Crystal, Space group, Method, Formation energy [eV per atom], measured
SnCl2, Fm-3m, r²SCAN+rVV10, -1.15, SnCl2 (Pnma): formation enthalpy -79.1 kcal/mol (298 K)
KMgAlF6, Imma, r²SCAN+rVV10, -3.74, -
HoCu₃S₃, "R3̄, rhombohedral", r²SCAN+rVV10, -1.03, -
YRu₂Ge₂, "I4/mmm, tetragonal", r²SCAN, -0.70, -
NaAgSb, P4/nmm, r²SCAN, -0.27, -
SnAsTe, "R3̄m, rhombohedral", rVV10, -0.11, -
Tl₄ZnCl₆, "R3̄c, rhombohedral", r²SCAN, -1.23, -
AuSbTe, "Pca2₁, orthorhombic", r²SCAN, -0.10, -
TlInBr2, Pmma, optB86b-vdW, -0.77, -
Pb₂(BO₃)Br, "P321, trigonal", r²SCAN, -1.79, -
Li₄La₃Cu, "P4/mmm, tetragonal", r²SCAN, 0.08, -
TlBr (thallium bromide), "Cmcm, orthorhombic", r²SCAN+rVV10, -0.94, TlBr (Pm-3m): formation enthalpy -173.2 kJ/mol (298.15 K)
NaGe2HO, P-3m1, r²SCAN+rVV10, -0.73, -
MoReAl₂Ge₂, "P4mm, tetragonal", r²SCAN, -0.22, -
Ni₃CdSnS₂, "R3̄m, rhombohedral", PBEsol, -0.45, -
Tl₂SrSnSe₃, "R3m, rhombohedral", r²SCAN+rVV10, -0.97, -